formula  symmetry  functional  result
Ho3Ru4Si12  Cmce  r2SCAN  avg. Bader charge (Ho) 1.65 e; avg. Bader charge (Ru) -1.14 e; avg. Bader charge (Si) -0.03 e
La6Pd2Al  Immm, no. 71  r2SCAN  number of electrons in occupied 3p states per Al atom 2.1; aluminum 3p band centre (filled states only, Fermi level at zero) -1.43 eV